DFT results

trigonal Pt3AuPb4 (space group P-3m1, trigonal), (11-20)-oriented surface, slab: large | RPBE | Ead of H using RPBE: -0.29 eV | Ead of S using RPBE: -0.55 eV | RPBE adsorption energy difference E_ads(H) − E_ads(S): 0.27 eV